Calculated properties

We ran DFT-HSE06 on Al2 Zn1 Zr1 (space group P4/mmm) (at 1.5 gigapascals) and found that its electronic density of states near the Fermi level (within about 0.2 eV) is 0.195 states/eV per atom and its average Fermi velocity is 10.28 10⁵ m/s.
When Ga2 Ni1 V1 (space group P4/mmm) is calculated with PET-OMat-S (machine-learned potential), the E$_{form}$ is -0.3 eV per atom.